Calculated properties

| formula | symmetry | system | theory | remark | result |
|---|---|---|---|---|---|
| bcc Ag | - | +3.6% uniaxial strain along [001], other dimensions held | OFR2 | - | density of states within about 0.2 eV of the Fermi level 0.282 states/eV per atom; mean Fermi velocity 13.81 10⁵ m/s; energy relative to the unstrained cell 3.467 meV/atom; uniaxial stress, positive in tension 2.704 GPa |
| Fe7Mn3 | P3m1 | - | vdW-DF2 | doubtful: the cells may be in different spin or electronic states, so their differences needn't come from the stated change | density of states within about 0.2 eV of the Fermi level 1.436 states/eV per atom |